DFT results

Task: estimate the AM05 result for a neutral missing S atom in Al2S3 (R-3) (aluminum-rich, 70 atoms/cell) (remark: doubtful: it includes the strain energy of another functional's geometry).
Answer: energy of formation 2.11 eV

Task: estimate the PBEsol result for the (110) surface of V2RhPd2 (I4/mmm) (5.7 Å film).
Answer: DOS within ~0.2 eV of E_F 1.177 states/eV per atom

Q: What does r²SCAN give for Hg2GePbP4 (I-4)?
A: The lattice constant a is 5.857 Å, the unit-cell parameter c is 11.50 Å, the theoretical density is 6.776 g/cc, the average nearest-neighbor distance ⟨d_NN⟩ is 2.436 Å and the mean bond length at the Hg site for 4-fold coordination is 2.566 Å.

Task: estimate the mBEEF result for a (001)-oriented RuRh4 surface (I4/m) (7.5 Å slab).
Answer: DOS within ~0.2 eV of E_F 1.639 states/eV per atom

Task: estimate the r²SCAN result for a Mn substitutional on Mg (8-fold site) in Mg4Sc5Au (P4/mmm) (1 in every 16 substituted).
Answer: lattice constant a 3.530 Å, unit-cell parameter c 17.58 Å, ⟨d⟩ from the doped site to its 8 NNs 2.797 Å and relative change in volume per atom -1.626 %

Q: What does r²SCAN give for a Cd substitutional on Si (site 5 of 5) in 15R-SiC (R3m) (1 in every 35 substituted)?
A: The net μ_spin per cell is 2 μ_B and the largest local magnetic moment (spin contribution) is 0.295 μ_B.

Q: What does GAM give for BaAuAs (Cmcm)?
A: The computed band gap is 0.00 eV.

Task: estimate the HSE06 result for a neutral Rh vacancy in La4Rh3 (I-43d) (28-atom cell, Rh-rich) (remark: doubtful: it includes the strain energy of another functional's geometry).
Answer: energy of formation 1.37 eV

Q: What does PBEsol give for Mn substituting for Fe in Mg2FeTaO6 (R3) (1 in 4) (remark: not the ground state; doubtful: the moment doesn't fit the electron count, so bands are partly filled on this k-mesh)?
A: The computed widest DOS gap near the Fermi level E_F is 0.684 eV and the computed E_gap (HOMO-LUMO) is 0.000 eV.

Task: estimate the vdW-DF3-opt1 result for a Ga substitutional on Pt in Y4PtAl3 (Pmm2) (1 in every 4 substituted).
Answer: DOS within ~0.4 eV of E_F 0.873 states/eV per atom

Task: estimate the r2SCAN-L result for Ti6VMoC4 (R3m).
Answer: DOS within ~0.4 eV of E_F 0.764 states/eV per atom

Q: What does MACE-MPA-0 (machine-learned potential) give for a (100)-oriented Sr2NiO3Cl surface (P4/nmm) (5.7 Å slab)?
A: The surface energy per unit area is 0.80 J/m^2.

Q: What does r²SCAN give for Sn3Se4 (C2/m)?
A: The lattice constant a is 15.49 Å, the unit-cell parameter b is 4.030 Å, the unit-cell parameter c is 6.997 Å, the theoretical density is 5.691 g/cc, the average nearest-neighbor distance ⟨d_NN⟩ is 2.815 Å and the interaxial angle β in the conventional cell is 116.1 degrees.

Task: estimate the v2-sregTM result for Te substituting for P (site 2 of 3) in In6N2P3Sb (Pm) (1 in 6).
Answer: DOS within ~0.4 eV of E_F 0.154 states/eV per atom

Task: estimate the PBEsol+D3 result for CsZnAs (P-6m2) (remark: doubtful: it includes the strain energy of another functional's geometry).
Answer: formation energy per atom -0.42 eV per atom

Task: estimate the MS2 result for a neutral missing Hf atom (site 2 of 2) in ordered HfGe0.5Si0.5O4 (C2) (24-atom supercell, referenced to the pure elements) (remark: doubtful: it includes the strain energy of another functional's geometry).
Answer: energy of formation 18.43 eV

Task: estimate the TASK result for W substituting for V in D022 VPd3 (I4/mmm) (1 in 8).
Answer: DOS within ~0.4 eV of E_F 0.823 states/eV per atom, spin polarization near the Fermi level 44.24 % and largest local magnetic moment (spin contribution) 2.317 μ_B

Q: What does SG4 give for a neutral interstitial Li atom in Ag2TcI6 (R-3) (36-atom supercell, referenced to the pure elements) (remark: doubtful: it includes the strain energy of another functional's geometry)?
A: The energy of formation is -1.80 eV.

Q: What does MACE-MPA-0 (machine-learned potential) give for ordered Ga0.4Al0.6Sb0.8P0.2 (Cm)?
A: The atomic volume is 27.8 Å³ per atom.

Task: estimate the LDA result for NbSn2Se3S3 (Cm).
Answer: DOS within ~0.4 eV of E_F 0.273 states/eV per atom

Task: estimate the SG4 result for a (110)-oriented YAu8Al2 surface (C2/m) (4.0 Å slab).
Answer: electron work function 4.48 eV

Task: estimate the r2SCAN+rVV10 result for a (100)-oriented V5Cr surface (Cmmm) (10.4 Å slab).
Answer: surface energy per unit area 3.09 J/m^2

Task: estimate the HSE06 result for a (311)-oriented Cu3Ge surface (Pm-3m) (4.4 Å slab) (remark: doubtful: it includes the strain energy of another functional's geometry).
Answer: surface energy per unit area 1.05 J/m^2

Task: estimate the PBEsol result for a Mn substitutional on Co in L10 CoPt (doped with 25% manganese).
Answer: DOS within ~0.4 eV of E_F 1.108 states/eV per atom, spin polarization near the Fermi level -31.18 %, net μ_spin per cell 10.12 μ_B and largest local magnetic moment (spin contribution) 3.296 μ_B